Computed values

Calculations on a (0001)-oriented surface of hexagonal CrRu3 (P63/mmc) with r2SCAN meta-GGA yield a WF of 4.64 eV. Calculations on a (1 0 0)-oriented surface of tetragonal Mn2NiAu (I4/mmm) with r2SCAN meta-GGA yield a WF of 4.71 eV.